{"formula": "InGa2As2Sb", "sg": "Cm", "case": "neutral H interstitial, 36-atom cell, from the pure elements", "xc": "N12", "remark": "doubtful: it includes the strain energy of another functional's geometry", "defect formation energy [eV]": 1.66}
{"formula": "BaNb4O6", "sg": "P4/mmm, #123", "case": "Sr(Ba) center, 1 in 4", "xc": "SG4", "remark": "doubtful: it includes the strain energy of another functional's geometry", "energy of substitution [eV]": 0.35}
{"formula": "Co7Al", "sg": "Fm-3m, #225", "case": "B(i)⁰ center, 32-atom cell", "xc": "SCAN+rVV10", "remark": "doubtful", "net spin magnetisation per cell [μ_B]": 42.47}
{"formula": "Hf6ZnSn2", "sg": "P-62m, #189", "case": "(10-10) facet, 13.2 Å film", "xc": "HSE06 hybrid DFT", "calculated energy gap [eV]": 0.00}
{"formula": "Au2Cu13", "sg": "P-1, #2", "case": "Cd(Au) center, 1 in 4", "xc": "DFT-LDA", "remark": "doubtful: it includes the strain energy of another functional's geometry", "energy of substitution [eV]": 0.31}
{"formula": "LaNi2GeN", "sg": "Cmcm, #63", "xc": "PET-OMat-S (machine-learned potential)", "modulus of rigidity (Hill average) [GPa]": 67.23, "modulus of elasticity (Hill average) [GPa]": 173.9, "Poisson's ratio (Hill)": 0.293, "vL (polycrystal) [km/s]": 5.458, "polycrystalline transverse sound velocity [km/s]": 2.953, "Debye temperature from elastic constants [K]": 399.9}
{"formula": "LaAgZn2", "sg": "Fm-3m, #225", "case": "(110) facet, 7.2 Å film", "xc": "r²SCAN+SOC", "E_surf [J/m²]": 0.89}
{"formula": "MgIn2Ga9", "sg": "P4/mmm", "case": "Ge substituting for In, 1 in 8", "xc": "r2SCAN meta-GGA", "remark": "doubtful: it relaxed to a cell whose proportions differ from the given one's by over 8%", "energy of substitution [eV]": -0.23}
{"formula": "Mg8Bi", "sg": "I4/mmm, #139", "case": "(100) facet, 9.7 Å film", "xc": "optB86b-vdW", "N(E) within ~0.2 eV of EF [states/eV per atom]": 0.447}
{"formula": "Y2ScGaN4", "sg": "C2/m, #12", "case": "Ga(Y)⁰ center, 32-atom cell", "xc": "DFT (PBEsol)", "calculated largest Eg near the Fermi energy [eV]": 0.894, "calculated gap between the highest occupied and lowest unoccupied levels [eV]": 0.894}
{"formula": "Y4AsP2", "sg": "P2_1/m, #11", "case": "P(As)⁰ center, 28-atom cell", "xc": "r²SCAN+SOC", "N(E) within ~0.4 eV of EF [states/eV per atom]": 0.545}
{"formula": "Sr3Al2Si2", "sg": "Immm, #71", "case": "(010) facet, 7.1 Å film", "xc": "PET-OMat-S (machine-learned potential)", "E_surf [J/m²]": 0.69}
{"formula": "YRuSi", "sg": "P4/nmm, #129", "xc": "HSE06 hybrid DFT", "calculated energy gap [eV]": 0.00}
{"formula": "HfZrSnS6", "sg": "R3, #146", "xc": "r²SCAN+D3(BJ)", "heat of formation [eV atom⁻¹]": -1.40}
{"formula": "BaSr2In3", "sg": "P4/mmm, #123", "xc": "optB88-vdW", "N(E) within ~0.2 eV of EF [states/eV per atom]": 0.675}
{"formula": "La2GeMoO8", "sg": "I-4, #82", "case": "Vac(Ge)⁰ center, 48-atom cell", "xc": "r²SCAN+rVV10", "calculated largest Eg near the Fermi energy [eV]": 1.121, "calculated gap between the highest occupied and lowest unoccupied levels [eV]": 1.121}